Formula; Symmetry; Case; Method; Remark; Result
splitting of CH3C(CH3)NCCH2* into CH3CCH3* and CH2CN* on the (010) face of NiSi terminated by nickel and silicon (b the shortest axis, c the longest); -; -; optB88-vdW//rev-vdW-DF2; not checked against measurements; reaction energy (each species adsorbed separately) -0.22 eV
hafnium dioxide; Pca21; Lu at the Hf position, charge 0, spin 1/2, about C1 symmetry, nucleus: Hf with 7 O at 2.05 to 2.20 Å, 3.17 Å from the atom with the most spin; r²SCAN on HSE06 geometries; "a lower, rearranged state exists; the defect's images may have set the spin's place; the electron may be partly the host's own"; net spin on the atom (in its Voronoi cell) -0.006 electrons